amorphous SiO2 with 4.1×10¹⁴ OH/cm², reaction [C2H3O2]* + Ru(EtCp)(dmpd) → dmpd* + [C2H3O2]Ru(EtCp) (Ru(EtCp)(dmpd) = (2,4-dimethylpentadienyl)(ethylcyclopentadienyl)ruthenium) at a full inhibitor layer of acetic acid (bound by AcOH + OH* → C2H3O2* + H2O; 3.4 per nm²), less one molecule per cell,, 1.45 nm² surface unit cell, gas-phase pressure of 10 Pa; transition-state theory on ωB97M-V//r2SCAN+rVV10 (remark: not checked against measurements; a higher saddle may lie on the way; from a constrained structure, not a true saddle; one patch of a glass that a learned potential made; the slab has a lower form; with estimated vibrations); log k (base 10, k in s⁻¹) for the surface reaction from the adsorbed state at 250 °C -27.6